DFT results

According to DFT-PBEsol, platinum dialuminide (PtAl2) [No. 225] (fluorite structure, uniaxial compression along [100], other stress components relaxed) (remark: past the first instability in r2SCAN) has a σ_true (compression positive) at compressive strain ε = 24% of 62.8 GPa, a σ_true (compression positive) at compressive strain ε = 26% of 76.0 GPa, a σ_true (compression positive) at compressive strain ε = 28% of 91.2 GPa and a σ_true (compression positive) at compressive strain ε = 30% of 108.0 GPa.

At the RPBE level, cadmium(II) telluride (CdTe) [No. 216] (compression ∥ [111], all other σij = 0) (remark: past the first instability in r2SCAN) shows a σ_true (compression positive) at compressive strain ε = 26% of 8.54 GPa, a σ_true (compression positive) at compressive strain ε = 28% of 8.81 GPa and a σ_true (compression positive) at compressive strain ε = 30% of 8.85 GPa.

At the RPBE level, zinc monoxide (ZnO) [No. 186] (WZ, [0001] compression, other σij = 0) shows a σ_true (compression positive) at compressive strain ε = 11% of 8.46 GPa and a σ_true (compression positive) at compressive strain ε = 12% of 7.97 GPa.